r2SCAN gives a Zn atom (bonded to 5 O; 3.09 Å from the defect) at interstitial H (charge -1; as a hydroxyl; nearest metals Zn at 2.7 Å, In at 2.8 Å, Ga at 2.8 Å, In at 3.0 Å and Zn at 3.1 Å) in amorphous InGaZnO<sub>4</sub> with a low mass density of 5.24 g cm⁻³ (remark: such values missed their lab check; a learned potential made the glass; metals trap two of the electrons, and in HSE06 such forms are almost never as stable as charge +1; includes a lasting rearrangement of the glass) a ⁶⁷Zn quadrupole coupling C_Q (eQV_zz/h) of 22.2 MHz and a η<sub>Q</sub> of 0.27.